1. gas-phase reaction Zr(SiH3)Cl3 → ZrCl3 + SiH3: PBE0-D3(BJ) Zr-Si distance to the leaving ligand in the reactant 2.726 Å, total Wiberg-Mayer bond order to the leaving ligand 0.92, relaxed force constant of the bond that breaks 114 N/m, Bader charge on the leaving ligand in the reactant -0.31 e, electronic dissociation energy to unrelaxed fragments 243 kJ/mol